Task: estimate the r2SCAN+U+rVV10 result for cubic nickel monoxide.
Answer: largest atomic moment 1.66 μB, magnetisation 0.00 T and lead of parallel spins over the best other order -113 meV per magnetic atom
When it is measured, the ordered moment is 1.9 μB (for Ni).

Q: What does r2SCAN give for Cu2MoSe4 (I-42m)?
A: The formation energy is -0.43 eV/atom.